DFT results

formula  symmetry  system  method  remark  log10 of the permeability in atoms/(m s) (100 °C)  log10 of the permeability in atoms/(m s) (400 °C)  log10 of the permeability in atoms/(m s) (800 °C)
WSi$_{2}$  I4/mmm, no. 139  F hopping between interstitial positions, along the fastest axis, parallel to the (001) plane, HF and H$_{2}$ partial pressures of 1 bar each, dilute-solution approximation, compound formation neglected  r2SCAN + harmonic transition-state theory  not checked against measurements  -63.8  -27.5  -10.6
TaN  P-62m, no. 189  C hopping between interstitial positions, C on the N site with that atom kicked out in the ground state, along the fastest diffusion direction, [001], CH$_{4}$ and H$_{2}$ at 1 bar each, assuming a dilute solution and no compound formation  RPBE + harmonic transition-state theory on rescaled r2SCAN geometries and vibrations  not checked against measurements; the lowest interstitial has a host atom off its site, which may take a high barrier to reach; in the undisturbed crystal it would dissolve less, bind to vacancies much more strongly and perhaps move faster; one saddle of the network is mostly a move of host atoms, with an assumed prefactor; a lower path may have been missed; reaching this path from the most stable site may cost more  -71.5  -27.5  -6.9
TiSi2  Cmcm  P migration by the interstitial mechanism, at rest P takes a site of Si and pushes that atom out, in the fastest direction, along [001], under 1 bar of P2, as if the solution stayed dilute and no compound formed  RPBE + harmonic transition-state theory on rescaled r2SCAN geometries and vibrations  not checked against measurements; the lowest interstitial has a host atom off its site, which may take a high barrier to reach; in the undisturbed crystal it would dissolve less, bind to vacancies more strongly and perhaps move faster; one saddle of the network is mostly a move of host atoms, with an assumed prefactor; a lower path may have been missed; reaching this path from the most stable site may cost more  -41.4  -15.4  -3.2
HfB$_{2}$  P6/mmm, no. 191  O hopping between interstitial positions, fastest direction: [001], at 1 bar H$_{2}$O and 1 bar H$_{2}$, dilute limit, compound formation neglected  RPBE + harmonic transition-state theory on rescaled r2SCAN geometries and vibrations  not checked against measurements  -53.0  -20.2  -4.8